Calculated properties

According to PET-OMat-S (machine-learned potential), tetragonal intermetallic MnLi3 in P4/mmm has a volume of 16.6 Å³ per atom.
At the PET-OMat-S+D3(BJ) (machine-learned potential) level, rhombohedral Al3NO3 in R-3m shows a volume of 9.2 Å³ per atom.
According to PBEsol, hexagonal magnesium copper oxide MgCuO2 in P-6m2 has a volume of 10.8 Å³ per atom.
According to PET-OMat-S (machine-learned potential), Hf3MoN2 in Amm2 has a volume of 14.6 Å³ per atom.